{"formula": "amorphous Si3N4 with 4.3 NH2 and 4.3 NH per nm²", "case": "reaction N-H* + Ru(tmm)(CO)3 → N-Ru(CO)3(tmm·H)* (Ru(tmm)(CO)3 = tricarbonyl(trimethylenemethane)ruthenium) at a full inhibitor layer of dichlorodimethylsilane (bound by SiMe2Cl2 + H* → SiC2H6Cl* + HCl; 2.6 per nm²), less one molecule per cell,, 1.16 nm² cell, gas at 10 Pa", "xc": "transition-state theory on ωB97M-V//r2SCAN+rVV10", "remark": "not checked against measurements; from a constrained structure, not a true saddle; its edge-sharing tetrahedra may be unusually reactive; one patch of a glass that a learned potential made; the slab has a lower form; the true top may be higher; with estimated vibrations", "Arrhenius activation energy of the reaction from the adsorbed state at 250 °C [eV]": 1.38, "decadic logarithm of the rate coefficient in s⁻¹ for reaction out of the adsorbed state at 250 °C": -0.1, "log10 of the rate constant of the reverse reaction in s⁻¹ at 250 °C": 4.4, "log10(r_fwd / s⁻¹) per site at 250 °C, reverse reaction neglected": -8.3}
{"formula": "methylated amorphous SiO2 (a model of SiOCH), with 2.8 Si-CH3 and 1.4 OH per nm², carrying the product of O-H* + Ru(EtCp)2 → O-Ru(EtCp)* + EtCpH", "case": "reaction Ru(EtCp)* + H2 → RuH* + EtCpH, 1.45 nm² cell, gas at 10 Pa", "xc": "transition-state theory on ωB97M-V//r2SCAN+rVV10", "remark": "not checked against measurements; a lower path may exist; a spin crossing wasn't calculated; one patch of a glass that a learned potential made; the precursor's own reaction is doubtful; the slab may have a lower form", "Arrhenius activation energy of the reaction from the adsorbed state at 250 °C [eV]": 2.05, "decadic logarithm of the rate coefficient in s⁻¹ for reaction out of the adsorbed state at 250 °C": -6.4, "log10 of the rate constant of the reverse reaction in s⁻¹ at 250 °C": 12.5, "log10(r_fwd / s⁻¹) per site at 250 °C, reverse reaction neglected": -12.7}